Computed values

PET-OMat-S (machine-learned potential) run on Ti2CN (R-3m), (11-20) surface, 4.5 Å film finished: surface energy = 3.26 J/m²
SevenNet-0 (machine-learned potential) run on In2PAs (P-4m2) finished: shear modulus (Hill average) = 22.10 GPa, Young's modulus (Hill average) = 57.81 GPa, elastic constant C11 = 85.06 GPa, elastic constant C12 = 32.13 GPa, elastic constant C13 = 37.58 GPa, elastic constant C33 = 68.31 GPa